First-principles data

Crystal & Case & Method & Remark & Thermodynamic energy threshold E$_{thr}$ at 0 K [eV] \\
\hline
gas-phase dissociative electron attachment e⁻ + CdMe2 → CdMe⁻ + CH3 & - & B2GP-PLYP-D3(BJ)//ωB97X-D3(BJ) & not checked against measurements & 1.70 \\
gas-phase dissociative ionization e⁻ + Mn(iPr-amd) → Mn + iPr-amd⁺ (rearranged) + 2 e⁻ & iPr-amd: N,N'-diisopropylacetamidinato & B2GP-PLYP-D3(BJ)//ωB97X-D3(BJ) & not checked against measurements & 8.22 \\
the gas-phase dissociative ionization e⁻ + W(CO)5(CNMe) → W(CO)4(CNMe) + CO⁺ + 2 e⁻ & CNMe: methyl isocyanide & B2GP-PLYP-D3(BJ)//ωB97X-D3(BJ) & not checked against measurements & 16.06 \\
gas-phase dissociative electron attachment e⁻ + MoOCl(OMe) → MoOCl + OCH3⁻ & - & ωB97M-V//ωB97X-D3(BJ) & not checked against measurements & 2.60 \\
gas-phase ion-pair formation e⁻ + TiMe4 → TiMe3⁺ + CH3⁻ + e⁻ & - & ωB97M-V//ωB97X-D3(BJ) & not checked against measurements & 9.54 \\
gas-phase dissociative ionization e⁻ + TaF4(OtBu) → TaF3(OtBu)⁺ + F + 2 e⁻ & - & B2GP-PLYP-D3(BJ)//ωB97X-D3(BJ) & not checked against measurements & 12.33 \\
the gas-phase dissociative ionization e⁻ + CH2FO → HCHO⁺ + F + 2 e⁻ & parent molecule: fluoromethoxy radical & r2SCAN-D4//ωB97X-D3(BJ) & not checked against measurements & 12.74 \\
PdO⁻ formation by electron attachment to gas-phase PdOCl with loss of a neutral chlorine atom & - & CCSD(T)//ωB97X-D3(BJ) & not checked against measurements & 1.29 \\
gas-phase dissociative ionization e⁻ + CH3CF2 → CH2=CF2 + H⁺ + 2 e⁻ & parent molecule: 1,1-difluoroethyl radical & CCSD(T)//ωB97X-D3(BJ) & not checked against measurements & 15.26 \\
gas-phase dissociative ionization e⁻ + Cu(OH)(dmap) → Cu(dmap) + OH⁺ + 2 e⁻ & dmap: 1-dimethylamino-2-propoxo & r2SCAN-D4//ωB97X-D3(BJ) & not checked against measurements & 16.64 \\
gas-phase dissociative ionization e⁻ + SnMe2(NH2) → SnMe(NH2)⁺ + CH3 + 2 e⁻ & - & CCSD(T)//ωB97X-D3(BJ) & not checked against measurements & 9.27 \\
Zn(CF$_{3}$)⁺ + CF$_{3}$⁻ channel in the electron-impact ion-pair dissociation of gas-phase Zn(CF$_{3}$)$_{2}$ & - & ωB97M-V//ωB97X-D3(BJ) & not checked against measurements & 9.47 \\
the gas-phase dissociative ionization e⁻ + Mo(O)MeCl → MoMeCl⁺ + O + 2 e⁻ & - & ωB97M-V//ωB97X-D3(BJ) & not checked against measurements; unsure, as CCSD(T) disagrees & 14.52 \\
process e⁻ + Pt(C$_{2}$H$_{4}$)(CO)$_{2}$ → Pt(CO)$_{2}$⁻ + C$_{2}$H$_{4}$ (DEA, gas phase) & - & r2SCAN-D4//ωB97X-D3(BJ) & not checked against measurements & 0.07 \\
gas-phase dissociative ionization e⁻ + Te(vinyl)Cl → TeCl⁺ + C2H3 + 2 e⁻ & - & ωB97M-V//ωB97X-D3(BJ) & not checked against measurements & 11.46 \\
the gas-phase dissociative electron attachment e⁻ + PH(tBu) → PH + tBu⁻ & - & ωB97M-V//ωB97X-D3(BJ) & not checked against measurements & 2.75 \\